DFT results

Task: estimate the r2SCAN meta-GGA result for AuBi₂Cs₃K₂ (R3̄m) (+1.8% shear strain between [0001] and [11-20]).
Answer: effective mass of electrons 0.18 mₑ